First-principles data

interface of Al0.625In0.375As with GaSb0.3125As0.6875, strained to In0.9375Ga0.0625P (001) | HSE06+SOC | electron barrier from the first layer into the second -0.332 eV | hole barrier from the first layer into the second -0.644 eV | theoretical first layer's gap 1.665 eV | theoretical second layer's gap 0.689 eV
interface of KTaO3 with YLu0.25In0.75O3, strained to Ba0.5Pb0.5TiO3 (001) | a dielectric-dependent hybrid+SOC (remark: this method failed a lab check: barrier for electrons) | electron barrier from the first layer into the second 1.686 eV
interface of ZnTe0.0625Se0.9375 with Cd0.75Zn0.25S, strained to ZnSe (001) | HSE06+SOC | electron barrier from the first layer into the second -0.633 eV | hole barrier from the first layer into the second 0.741 eV | theoretical first layer's gap 2.180 eV | theoretical second layer's gap 2.288 eV
interface of ZnSe with MgS0.6875Se0.25Te0.0625, strained to GaAs (110) | HSE06+SOC | electron barrier from the first layer into the second 0.532 eV | hole barrier from the first layer into the second 0.640 eV | theoretical first layer's gap 2.318 eV | theoretical second layer's gap 3.490 eV